In3Ga6As8Te (R3m), far pair
functional: r²SCAN
unit cell dimension a: 12.51 Å
unit cell dimension c: 20.47 Å
d_min(Te–Te): 6.804 Å

tetragonal Ba-Mg-La compound BaMg₃La₂(110) (P4/mmm, tetragonal), 11.3 Å slab
functional: HSE
average DOS within approximately ±0.2 eV of the Fermi level: 0.880 states/eV per atom

orthorhombic Sc₂SbSe(001) (Pnma, orthorhombic), 20.2 Å slab
functional: HSE
remark: doubtful: it includes the strain energy of another functional's geometry
surface energy γ: 1.33 J/m^2

CsKC2 (Pnma), (010) surface, 11.7 Å film
functional: r²SCAN
surface energy γ: 0.29 J/m^2

Hf₂TiSe₂Te₄, Te-site Br (next to 3 Hf) in a sheet, 1 of 12 replaced
functional: r²SCAN
remark: doubtful
workfunction: 4.86 eV

ZrSi2-type HfGe₂(110), 3.7 Å slab
functional: r²SCAN
average DOS within approximately ±0.2 eV of the Fermi level: 0.484 states/eV per atom

hexagonal GdInO₃
functional: HSE
formation energy per atom: -2.60 eV per atom

rhombohedral Zr-Ru-In compound Zr₆RuIn(101̄0) (R3̄, rhombohedral), 9.3 Å slab
functional: HSE
calculated VBM–CBM gap: 0.00 eV